{"compound": "MnNi7", "space_group": "Fm-3m", "method": "PBEsol+SOC", "electronic DOS in a window of about ±0.2 eV centered on the Fermi energy [states/eV per atom]": 1.234, "largest on-site spin moment [μB]": 3.163, "maximum absolute m_orb over all atomic sites [μB]": 0.063}
{"compound": "Mg5ZnSe3Te3", "space_group": "P3m1", "method": "r2SCAN", "electron effective mass [m0]": 0.20}
{"compound": "GaSCl", "space_group": "Amm2", "system": "(001) in-plane biaxial strain of -0.75%", "method": "LDA", "remark": "doubtful: it relaxed to a cell whose proportions differ from the given one's by over 8%", "volume [Å³/atom]": 22.9}
{"compound": "Hf₄GaC₃", "space_group": "P6₃/mmc", "method": "MACE-MPA-0 (machine-learned potential)", "wavenumber of the lowest-lying optical phonon at the Brillouin zone centre (negative if imaginary) [1/cm]": 34.53}
{"compound": "Rh₅Ni₃", "space_group": "I4̄m2", "method": "MACE-MPA-0 (machine-learned potential)", "formation energy from the elements [eV per atom]": 0.04}
{"compound": "ordered Ga₀.₅Al₀.₅Te", "space_group": "P6̄m2", "method": "r2SCAN+rVV10", "volume [Å³/atom]": 31.0}
{"compound": "NaHSe", "space_group": "P21/m", "system": "+0.75% shear strain between [001] and [010]", "method": "r2SCAN", "computed band gap [eV]": 3.20}
{"compound": "K4Ag3AuZr2S8", "space_group": "C2", "system": "+1.6% uniaxial strain along [001]", "method": "HSE06", "computed direct band gap [eV]": 2.612}
{"compound": "LiTaS₃", "space_group": "Pnma", "method": "evGW0@r2SCAN", "computed band gap [eV]": 1.36}
{"compound": "MoNi₈", "space_group": "I4/mmm", "method": "PET-OMat-S (machine-learned potential)", "wavenumber of the lowest-lying optical phonon at the Brillouin zone centre (negative if imaginary) [1/cm]": 167.5}
{"compound": "Mn4Co3Ni", "space_group": "P4/mmm", "method": "PBEsol+SOC", "electronic DOS in a window of about ±0.2 eV centered on the Fermi energy [states/eV per atom]": 0.865, "largest on-site spin moment [μB]": 3.142, "maximum absolute m_orb over all atomic sites [μB]": 0.043}
{"compound": "TiSiO₄", "space_group": "Pmmm", "method": "MACE-MPA-0+D3(BJ) (machine-learned potential)", "K_0 [GPa]": 242}
{"compound": "Ta3WC4", "space_group": "Pm-3m", "method": "PBEsol", "electronic DOS in a window of about ±0.2 eV centered on the Fermi energy [states/eV per atom]": 0.345}
{"compound": "Ir5Ni", "space_group": "Amm2", "system": "at 2 GPa", "method": "BLYP", "computed band gap [eV]": 0.00}
{"compound": "LiNbO3-type LiTaO₃", "system": "-1% [11̄00] uniaxial strain", "method": "PBEsol", "electron effective mass [m0]": 0.95}
{"compound": "Hf₄ZnC₃", "space_group": "P6₃/mmc", "method": "r2SCAN", "density [g cm⁻³]": 11.76, "mean nearest-neighbour (NN) spacing [Å]": 2.344, "a [Å]": 3.280, "cell parameter along the c axis [Å]": 24.73, "mean distance between the zinc site and the 12 closest atoms [Å]": 3.122}
{"compound": "Fe₂CoPt₃", "space_group": "Cmmm", "method": "r2SCAN", "formation energy from the elements [eV per atom]": -0.29}
{"compound": "BiAsSe", "space_group": "Pnma", "method": "r2SCAN", "a [Å]": 8.203, "length of lattice vector b [Å]": 3.893, "cell parameter along the c axis [Å]": 10.33, "density [g cm⁻³]": 7.308, "mean nearest-neighbour (NN) spacing [Å]": 2.684}
{"compound": "MgCd₃Zn₂Se₆", "space_group": "P3m1", "method": "r2SCAN", "volume [Å³/atom]": 26.3}
{"compound": "Ni₂CuIn₄", "space_group": "R3̄m", "method": "PBEsol", "remark": "without LO-TO splitting", "ω_max(Γ) [1/cm]": 234}
{"compound": "NiCuAg", "space_group": "Imma", "system": "pressurized to 4.5 GPa", "method": "HSE06", "volume [Å³/atom]": 13.0}
{"compound": "YRh₂P₂", "space_group": "P4/nmm", "method": "PBEsol+SOC", "electronic DOS in a window of about ±0.2 eV centered on the Fermi energy [states/eV per atom]": 0.504}
{"compound": "ordered GeSe₀.₅Te₀.₅", "space_group": "Cm", "method": "MACE-MPA-0 (machine-learned potential)", "remark": "doubtful: it includes the strain energy of another functional's geometry", "formation energy from the elements [eV per atom]": -0.13}
{"compound": "YPd2Al", "space_group": "P63/mmc", "method": "MS-PBEl", "electronic DOS in a window of about ±0.2 eV centered on the Fermi energy [states/eV per atom]": 0.575}
{"compound": "ordered InP₀.₂₅As₀.₇₅", "space_group": "Amm2", "method": "PBEsol", "G_H [GPa]": 27.20, "E_VRH [GPa]": 70.55, "VRH Poisson's ratio": 0.297, "hardness (Vickers, empirical estimate) [GPa]": 4.107, "isotropic aggregate V_P [km/s]": 4.181, "S-wave velocity of the polycrystalline material [km/s]": 2.246}
{"compound": "TaMoIrRh", "space_group": "Pmmm", "method": "rev-vdW-DF2", "volume [Å³/atom]": 15.2}
{"compound": "VCo", "space_group": "Pm3̄m", "system": "-1.5% [111] uniaxial strain", "method": "MEAM (force field)", "strain-induced change in total energy [meV/atom]": 1.785, "longitudinal stress in uniaxial tension (+) or compression (−) [GPa]": -3.367}
{"compound": "TiW3Co8", "space_group": "P3m1", "system": "on the lattice of TiNb3Co8", "method": "PBEsol", "mean nearest-neighbour (NN) spacing [Å]": 2.454, "mean distance between the tungsten site and the 16 closest atoms [Å]": 2.772}
{"compound": "Mn3Ga4", "space_group": "Immm", "method": "PBEsol", "magnetic moment [Bohr magnetons per atom]": 1.06}
{"compound": "C12H16Cl2AuN4O8", "space_group": "P-1", "method": "SCAN+rVV10", "volume [Å³/atom]": 9.5}
{"compound": "In₃Al₂B₃P₈", "space_group": "P222", "system": "(010) in-plane biaxial strain of -1%", "method": "r2SCAN", "distance from phosphorus to the furthest atom in its first coordination sphere [Å]": 2.466, "strain component in the direction normal to (010) [%]": 0.906}
{"compound": "cubic CsHgCl₃", "method": "MACE-MPA-0 (machine-learned potential)", "K_0 [GPa]": 30}